r2SCAN meta-GGA gives Mg8AgAu2 [C2/m, #12] a silver 4d density of states at the Fermi energy per eV per silver atom of 0.025 and a gold 5d density of states at the Fermi energy per eV per gold atom of 0.030.
r2SCAN meta-GGA predicts that Rb2LiPaTe4 [P2/m, #10] has a r2SCAN gap without SOC of 0.96 eV.
r2SCAN meta-GGA gives BiReO4 [Cmcm, #63] a λ at the reflectance dip of 480 nm and a R at the reflectance dip of 17 %.
HSE06 hybrid DFT gives SrPt5Si3 [Cmcm, #63] a calculated band gap E_g of 0.00 eV.
r2SCAN meta-GGA predicts that In2SnGeP4 [Fmm2, #42] has an elastic stiffness C11 of 103 GPa, an elastic stiffness C12 of 26.3 GPa, an elastic stiffness C13 of 34.2 GPa, an elastic stiffness C22 of 175 GPa, an elastic stiffness C23 of 50.4 GPa and an elastic stiffness C33 of 57.2 GPa.
r2SCAN meta-GGA predicts that Ca4AmN5 [I4/m] has a distance between the nearest americium and nitrogen atoms of 2.09 Å and a distance between the nearest calcium and nitrogen atoms of 2.42 Å.
r2SCAN meta-GGA predicts that Ag5Zn2Al2 [P-1, #2] has a volume per atom of 16.4 Å³ per atom.
r2SCAN meta-GGA gives Mo3PtN [Pm-3m, #221] a G-modulus of 159 GPa, a Young's modulus of elasticity of 406 GPa, a Poisson's ratio (μ) of 0.28, a density ρ of 12.2 g cm⁻³, a modulus of hydrostatic compression of 302 GPa and a universal elastic anisotropy (A_U) of 0.32.